hybrid DFT (HSE06) run on B-Nb2O5 (space group C2/c), Co on Nb's site, with the pure elements as reservoirs (remark: an unsure finite-size correction; a hybrid suits this metal reservoir poorly; not checked against measurements) finished: ΔEf(q = +5) with the Fermi energy at the VBM = 3.38 eV
r2SCAN+rVV10 with HSE06 band edges run on wurtzite CdSe (space group P63mc), Au on Cd's site, in the growth that favours it most, with chemical potentials relative to the elements of 0 eV for Au and -1.27 eV for Cd (remark: not checked against measurements) finished: ΔEf(q = +2) with the Fermi energy at the VBM = 1.86 eV, ΔEf(q = -1) with the Fermi energy at the VBM = 2.17 eV